DFT results

ordered Ge0.5Sn0.5S1.5Se0.5 (space group P3m1)
functional: LDA
remark: doubtful: the gap is so narrow that the bands may be crossed or inverted
computed smallest direct gap: 0.468 eV

BiSbSe3, 2D sheet
functional: PBE
computed smallest direct gap: 1.077 eV

K3TaO8 (space group I-42m), (001)-plane biaxial strain: +1.5%, cell clamped out of plane
functional: r²SCAN
computed smallest direct gap: 4.075 eV

Al2PAs (space group P3m1), +3.6% shear strain between [1-100] and [0001]
functional: GW (G0W0 from LDA)
computed smallest direct gap: 2.410 eV